Calculated properties

With one-shot HSE06 on r2SCAN+rVV10 orbitals and geometries, we obtain for an m-ZrO2 (-101) slab in vacuum (P21/c, 8 cation layers) (with 3 NH3 taken up on each face per 35 Å² cell) (remark: not checked against measurements) a surface energy per unit area (mean of both faces, relative to the crystal and free NH3 at 0 K) of 0.36 J m-2, a ΔE vs. bulk m-phase (P21/c) and free NH3 at 0 K of 98.9 meV per cation and an integral adsorption energy per NH3, starting from the uncovered film (negative for exothermic uptake) of -0.743 eV. Calculations on a free-standing (110) film of 8 cation layers cut from polar orthorhombic (Pca21) Hf0.5Zr0.5O2 (polar axis c, Hf and Zr in alternate planes, with 1 × (O replaced by NH) on each face per 37 Å² cell) with r2SCAN on r2SCAN+rVV10 geometries (remark: not checked against measurements) yield a surface energy per unit area (mean of both faces, relative to the crystal and free NH3 and H2O at 0 K) of 2.24 J m-2, an E_form referenced to monoclinic P21/c bulk and free molecular NH3 and H2O at 0 K of 698.6 meV per cation, an energy of the parent bulk crystal relative to the bulk monoclinic (P21/c) phase of 55.3 meV per cation and a ΔE per O → NH substitution vs. the bare slab (NH3 in, H2O out, negative if favorable) of 1.189 eV. With r2SCAN+rVV10, we obtain for a free-standing (110) film of 12 cation layers cut from polar orthorhombic (Pca21) HfO2 (polar axis c, bare) (remark: not checked against measurements) a surface energy per unit area (mean of both faces) of 2.08 J m-2, a ΔE_tot w.r.t. the bulk P21/c phase of 439.0 meV per cation, an energy of the parent bulk crystal relative to the bulk monoclinic (P21/c) phase of 44.8 meV per cation and an absolute electrostatic potential energy difference between the vacuum regions on either side of the slab of 0.01 eV. With LDA on r2SCAN+rVV10 geometries, we obtain for a substrate-free film of 6 cation layers cut parallel to (001) from crystalline TiO2 of the α-PbO2 structure type (Pbcn) (indexed on a 4.5 × 5.5 × 4.9 Å cell, bare) (remark: not checked against measurements) a surface energy per unit area (mean of both faces) of 1.44 J m-2 and an absolute electrostatic potential energy difference between the vacuum regions on either side of the slab of 0.00 eV.